Calculated properties

a film of cubic LaSb(100) on rhombohedral MgCN$_2$(01-12) was studied in r2SCAN+rVV10 (remark: this method failed a lab check: work of separation), where its work of separation equals 0.51 J/m^2. Within r2SCAN+rVV10, a film of tetragonal Cu$_2$ZnSiTe$_4$(001) on cubic PbSe(100) is found to have a work of separation of 0.55 J/m^2, a minimum interfacial distance of 2.41 Å and an interfacial dipole shift of 0.43 eV. 1L-MoTe$_2$/1L-PtSeTe was studied in r2SCAN+rVV10 with HSE06 band edges (remark: this method failed a lab check: barrier for holes), where its valence band offset ΔE$_v$ (positive if lower in MoTe$_2$) equals 0.301 eV. Within r2SCAN+rVV10, a film of orthorhombic FeB(210) on full-Heusler Co$_2$FeAl(100) is found to have a work of separation of 4.86 J/m^2, a minimum interfacial distance of 1.89 Å and a work function difference (FeB minus Co$_2$FeAl) of 0.90 eV. Pm-3n V3Ge(100) on F-43m AlSb(110) was studied in r2SCAN+rVV10 (remark: this method failed a lab check: work of separation), where its work of separation equals 2.15 J/m^2. β-Al0.75Ga1.25O3/β-Al0.75In0.25GaO3 on β-Ga2O3(010) was studied in a dielectric-dependent hybrid + spin-orbit coupling, where its conduction band offset ΔE$_c$ (positive if lower in β-Al$_{0.75}$Ga$_{1.25}$O$_3$) equals -0.241 eV, its calculated band gap E$_g$ of β-Al$_{0.75}$Ga$_{1.25}$O$_3$ equals 5.781 eV and its calculated band gap E$_g$ of β-Al$_{0.75}$In$_{0.25}$GaO$_3$ equals 5.541 eV. a Rh$_2$Sn/Cd$_2$SeTe(110) Schottky junction was studied in r2SCAN meta-GGA, where its interfacial energy equals 0.84 J/m^2. the PbF$_2$(111) (fluorite structure)–Bi(0001) interface was studied in r2SCAN+rVV10 (remark: this method failed a lab check: a work of adhesion's change between two substrates), where its work of separation equals 0.27 J/m^2, its interfacial work of adhesion (bounded above by 2γ of the metal) equals 0.27 J/m^2 and its Young–Dupré contact angle equals 97 deg. Within r2SCAN+rVV10, a film of monoclinic TaSb$_2$(10-1) on orthorhombic MoO$_3$(100) is found to have a minimum interfacial distance of 2.01 Å and an interfacial dipole shift of -1.79 eV. rhombohedral ZnTiO$_3$(10-14) covered by cubic Y$_2$O$_3$(110) was studied in r2SCAN+rVV10 with HSE06 band edges, where its valence band offset ΔE$_v$ (positive if lower in ZnTiO$_3$) equals 0.27 eV and its conduction band offset ΔE$_c$ (positive if lower in ZnTiO$_3$) equals 1.19 eV. Within r2SCAN meta-GGA, As_Si at the Pt$_2$Si(001)/Si(001) interface (1.69×10¹⁴ cm⁻²) (remark: the Fermi level reaches a band edge; an idealized interface; this method failed its lab check) is found to have a change in n-type Schottky barrier height (doped − undoped) of -0.18 eV. Within dielectric-dependent PBE0, Ge covered by a-Al$_2$Ba$_2$O$_5$ (remark: a learned potential made the glass; this method failed its lab check) is found to have a calculated band-gap energy of the gate insulator of 5.554 eV. Within r2SCAN+rVV10, a film of monoclinic Sr$_2$B$_2$O$_5$(100) on scheelite-type CaZnF$_4$(101) is found to have a work of separation of 1.40 J/m^2, a minimum interfacial distance of 2.32 Å and an interfacial dipole shift of -0.21 eV. a Ni$_2$In$_3$/AlGaN$_2$(0001) Schottky junction was studied in r2SCAN with HSE06 band edges (remark: this method failed its lab check), where its electron injection barrier equals 1.67 eV and its hole injection barrier equals 2.51 eV. Within r2SCAN meta-GGA, crystalline Ta3ZrN4 on amorphous Al2O3 with 7 O/nm² between them (remark: a learned potential made the glass; this method failed its lab check) is found to have a WF_eff of 5.101 eV. a film of face-centered cubic Pt(100) on monoclinic Al$_2$O$_3$(100) was studied in r2SCAN+rVV10, where its minimum interfacial distance equals 2.45 Å and its interfacial dipole shift equals 1.42 eV. Within r2SCAN meta-GGA, a Rh$_2$Si/Si(111) Schottky junction, with Ba segregated at the interface is found to have an interfacial energy of -0.14 J/m^2. Within r2SCAN+rVV10 with HSE06 band edges, the KBr(001) (rock salt structure)–Al(001) interface is found to have an electron injection barrier of 2.90 eV. a Sr/c-BN(110) Schottky junction was studied in r2SCAN meta-GGA, where its interfacial energy equals 2.78 J/m^2. Within r2SCAN+rVV10 with HSE06 band edges, orthorhombic YAlO$_3$(001) with a MgCu2-type YPt$_2$(110) overlayer (remark: this method failed a lab check: a barrier's change between two metals on one substrate) is found to have an electron injection barrier of 2.91 eV and a hole injection barrier of 4.45 eV. cubic CuBr(110) covered by cubic SiGe(110) was studied in r2SCAN+rVV10 (remark: not checked against measurements), where its valence band offset ΔE$_v$ (positive if lower in CuBr) equals -0.07 eV and its conduction band offset ΔE$_c$ (positive if lower in CuBr) equals -0.25 eV. Within r2SCAN+rVV10 with HSE06 band edges, R-3m TlSbTe2(0001) on P63mc CdBr2(0001) [4H polytype] is found to have a valence band offset ΔE$_v$ (positive if lower in CdBr$_2$) of 3.96 eV. Within r2SCAN+rVV10, tetragonal CdZnTe$_2$(100) [zincblende (110)] covered by cubic CdSe(110), coincidence cell 2 (remark: not checked against measurements) is found to have a valence band offset ΔE$_v$ (positive if lower in CdZnTe$_2$) of -0.86 eV and a conduction band offset ΔE$_c$ (positive if lower in CdZnTe$_2$) of -1.06 eV. Within r2SCAN+rVV10 with HSE06 band edges, scheelite-type CaZnF$_4$(001) covered by monoclinic La$_2$Si$_2$O$_7$(011) is found to have a valence band offset ΔE$_v$ (positive if lower in CaZnF$_4$) of 2.36 eV and a conduction band offset ΔE$_c$ (positive if lower in CaZnF$_4$) of 1.48 eV.